Calculated properties

With DD-r2SCAN, we obtain for W on Hf's site next to interstitial H in monoclinic HfO2 (P21/c) (in its lowest form at each charge) (remark: not checked against measurements) a relaxation volume (charge 0) of -2.9 Å³.
With DD-r2SCAN, we obtain for the Ge–O complex (Ge_{Ga}–O_{i}) in monoclinic Ga2O3 (most favourable atomic arrangement for each defect charge) (remark: not checked against measurements) a relaxation volume (charge -1, Fermi level at the valence band top) of 10.3 Å³, a relaxation volume (charge -1, Fermi level at the conduction band bottom) of 3.1 Å³, a slope of the formation energy with tensile biaxial strain in the (001) plane (charge -1, Fermi level at the valence band top) of -183 meV/% and a slope of the formation energy with tensile strain under uniaxial stress along [100] (charge -1, Fermi level at the valence band top) of -3 meV/%.
With DD-r2SCAN, we obtain for Sb incorporated on the Al sublattice (Sb_{Al}) in alpha-Al2O3 (most favourable atomic arrangement for each defect charge) (remark: not checked against measurements) a relaxation volume (charge 0) of 13.8 Å³, a slope of the formation energy with tensile biaxial strain in the (001) plane (charge 0) of -519 meV/% and a slope of the formation energy with tensile strain under uniaxial stress along [100] (charge 0) of -183 meV/%.
Calculations on F on N's site next to interstitial H in wurtzite GaN (P63mc) (in its lowest form at each charge) with HSE06 (remark: not checked against measurements) yield a relaxation volume (charge +1, Fermi level at the valence band top) of 9.2 Å³, a relaxation volume (charge +1, Fermi level at the conduction band bottom) of 15.3 Å³, a slope of the formation energy with tensile biaxial strain in the (001) plane (charge +1, Fermi level at the valence band top) of -180 meV/%, a slope of the formation energy with tensile strain under uniaxial stress along [100] (charge +1, Fermi level at the valence band top, minimum over orientations) of -96 meV/% and a slope of the formation energy with tensile strain under uniaxial stress along [100] (charge +1, Fermi level at the valence band top, maximum over orientations) of -3 meV/%.
Calculations on Mo incorporated on the Al sublattice (Mo_{Al}) in wurtzite AlN (most favourable atomic arrangement for each defect charge) with HSE06 (remark: not checked against measurements) yield a relaxation volume (charge +1, Fermi level at the valence band top) of 5.1 Å³, a relaxation volume (charge +1, Fermi level at the conduction band bottom) of 12.1 Å³, a slope of the formation energy with tensile biaxial strain in the (001) plane (charge +1, Fermi level at the valence band top) of -70 meV/% and a slope of the formation energy with tensile strain under uniaxial stress along [100] (charge +1, Fermi level at the valence band top) of -25 meV/%.
With DD-r2SCAN, we obtain for Si incorporated on the Y sublattice (Si_{Y}) in bixbyite Y2O3 (most favourable atomic arrangement for each defect charge) (remark: not checked against measurements) a relaxation volume (charge -1, Fermi level at the valence band top) of -0.8 Å³, a relaxation volume (charge -1, Fermi level at the conduction band bottom) of -5.4 Å³, a slope of the formation energy with tensile biaxial strain in the (001) plane (charge -1, Fermi level at the valence band top, minimum over orientations) of -14 meV/%, a slope of the formation energy with tensile biaxial strain in the (001) plane (charge -1, Fermi level at the valence band top, maximum over orientations) of 28 meV/%, a slope of the formation energy with tensile strain under uniaxial stress along [110] (charge -1, Fermi level at the valence band top, minimum over orientations) of -69 meV/% and a slope of the formation energy with tensile strain under uniaxial stress along [110] (charge -1, Fermi level at the valence band top, maximum over orientations) of 92 meV/%.
Calculations on the H–N complex (H_{i}–N_{i}) in diamond cubic Si (Fd-3m) (most favourable atomic arrangement for each defect charge) with DD-r2SCAN yield a relaxation volume (charge 0) of 13.9 Å³, a slope of the formation energy with tensile biaxial strain in the (001) plane (charge 0, minimum over orientations) of -112 meV/%, a slope of the formation energy with tensile biaxial strain in the (001) plane (charge 0, maximum over orientations) of -107 meV/%, a slope of the formation energy with tensile strain under uniaxial stress along [110] (charge 0, minimum over orientations) of -116 meV/% and a slope of the formation energy with tensile strain under uniaxial stress along [110] (charge 0, maximum over orientations) of 11 meV/%.
Calculations on C on Si's site next to O on C's site in 3C-SiC (F-43m) (in its lowest form at each charge) with HSE06 (remark: not checked against measurements) yield a relaxation volume (charge +2, Fermi level at the valence band top) of -8.8 Å³, a relaxation volume (charge +2, Fermi level at the conduction band bottom) of -9.7 Å³, a slope of the formation energy with tensile biaxial strain in the (001) plane (charge +2, Fermi level at the valence band top) of 170 meV/%, a slope of the formation energy with tensile strain under uniaxial stress along [110] (charge +2, Fermi level at the valence band top, minimum over orientations) of 9 meV/% and a slope of the formation energy with tensile strain under uniaxial stress along [110] (charge +2, Fermi level at the valence band top, maximum over orientations) of 170 meV/%.